First-principles data

Compound; Space group; Method; Rigidity modulus [GPa]; Young modulus [GPa]
sodium hexafluorozirconate; P6̄2m, no. 189; r2SCAN; 32.6; 85